Computed values

| compound | symmetry | functional | remark | effective mass of electrons [m0] |
|---|---|---|---|---|
| NaPbIrH6 | P3m1 | GGA-PBEsol | - | 0.63 |
| ordered Sc0.5In0.25Al0.25N | P3m1 | r2SCAN meta-GGA | - | 0.27 |
| ordered Al2Se0.5S2.5 | P1 | AM05 | - | 0.30 |
| Zn5MgS2Se4 | Cm | r2SCAN meta-GGA | - | 0.16 |
| NbLiSO6 | R3 | TASK | - | 0.88 |
| AlCd2NaSe3S | Cm | r2SCAN meta-GGA | - | 0.18 |
| Al3In3As4Sb2 | Cm | HISS+SOC | - | 0.10 |
| LaAuS2 | C2/m | WC | - | 0.41 |
| ordered BiSBr0.5I0.25Cl0.25 | Fmm2 | DFT-LDA | - | 0.17 |
| Li2AgBiCl6 | R3 | r2SCAN meta-GGA | - | 0.84 |
| ZnYAsO | R-3m | GGA-PBEsol | - | 0.34 |
| Al2CuAgS4 | I-42m | AM05+U | - | 0.23 |
| KHg2InSe4 | I222 | GGA-PBEsol | - | 0.26 |
| FrPtH | Cmcm | r2SCAN+rVV10 | - | 0.40 |
| KRb2TeH | P4/mmm | GGA-PBEsol | - | 0.44 |
| ordered BaSe0.75Te0.25 | I4/mmm | r2SCAN meta-GGA | doubtful | 0.41 |
| BaKSeBr | P4/mmm | DFT-LDA | - | 0.41 |
| Mg6TeS5 | P31m | TPSS | - | 0.25 |
| Bi2BaS4 | R-3m | mBEEF | - | 0.37 |
| Nb2YK3O8 | P-3m1 | r2SCAN+D3(BJ)-ATM | - | 1.03 |
| Sc2ZnGeN4 | I-4 | mBJ | - | 1.36 |
| Zn5MgSe6 | P3m1 | N12 | - | 0.12 |
| NbOIBr | P1 | r2SCAN+D3(BJ)-ATM | - | 1.02 |
| ScIn2YN4 | Pm | GGA-PBEsol | - | 0.16 |